## MoTe2, sheet, +3% biaxial strain in its plane
HSE06 hybrid DFT results
CBM depth below vacuum: 4.06 eV

## BiSbTe3, sheet
DFT (PBEsol) results
CBM depth below vacuum: 4.39 eV

## BiSbSeTe2, nanosheet
DFT (PBEsol) results
remark: doubtful
CBM depth below vacuum: 4.47 eV

## In2ScSbSe2Te4, sheet
DFT (PBEsol) results
remark: doubtful
CBM depth below vacuum: 5.17 eV